| Crystal | Symmetry | Functional | Formation energy from the elements [eV atom⁻¹] |
|---|---|---|---|
| ordered Rb0.5K0.5LaTe2 | No. 12 | GGA-PBE | -1.5 |
| CdMg2Bi2 | No. 164 | r2SCAN+D3(BJ) | -0.1 |